Calculated properties

When rhombohedral LaOF is calculated with TASK, the calculated energy difference ΔEg between the smallest direct and fundamental band gaps in TASK is 0.00 eV.

When InNa3O3 (space group P-1, no. 2) is calculated with TASK, the calculated energy difference ΔEg between the smallest direct and fundamental band gaps in TASK is 0.00 eV.

We ran TASK on chalcopyrite CuBSe2 and found that its calculated energy difference ΔEg between the smallest direct and fundamental band gaps in TASK is 0.00 eV.

When Mg5CaP4 (space group P-3m1, no. 164) is calculated with TASK, the calculated energy difference ΔEg between the smallest direct and fundamental band gaps in TASK is 0.98 eV.

We ran TASK on BZT (Ta2ZnBa3O9) and found that its calculated energy difference ΔEg between the smallest direct and fundamental band gaps in TASK is 0.17 eV.

We ran TASK on GeAsS (space group P-1) and found that its calculated energy difference ΔEg between the smallest direct and fundamental band gaps in TASK is 0.77 eV.

We ran TASK on Ruddlesden–Popper Sr3Ti2O7 (space group I4/mmm) and found that its calculated energy difference ΔEg between the smallest direct and fundamental band gaps in TASK is 0.26 eV.

We ran TASK on MgBeTe2 (space group I-42d) and found that its calculated energy difference ΔEg between the smallest direct and fundamental band gaps in TASK is 0.00 eV.

We ran TASK on MoSc2O6 (space group P42/mnm, no. 136) and found that its calculated energy difference ΔEg between the smallest direct and fundamental band gaps in TASK is 0.00 eV.

When K4GeSe4 (space group Pnma, no. 62) is calculated with TASK, the calculated energy difference ΔEg between the smallest direct and fundamental band gaps in TASK is 0.00 eV.

When inverse spinel SnZn2O4 (space group Imma, no. 74) is calculated with TASK, the calculated energy difference ΔEg between the smallest direct and fundamental band gaps in TASK is 0.00 eV.

We ran TASK on K3Ta3O6(BO3)2 (space group P-62m) and found that its calculated energy difference ΔEg between the smallest direct and fundamental band gaps in TASK is 0.07 eV.

When 3R-AlAgO2 is calculated with TASK, the calculated energy difference ΔEg between the smallest direct and fundamental band gaps in TASK is 1.65 eV.

When NbI2Cl2 (space group Immm) is calculated with TASK, the calculated energy difference ΔEg between the smallest direct and fundamental band gaps in TASK is 0.00 eV.

When Ga4Ca3O9 (space group Cmm2, no. 35) is calculated with TASK, the calculated energy difference ΔEg between the smallest direct and fundamental band gaps in TASK is 0.00 eV.

We ran TASK on InAuSe2 (space group I-42m, no. 121) and found that its calculated energy difference ΔEg between the smallest direct and fundamental band gaps in TASK is 0.16 eV.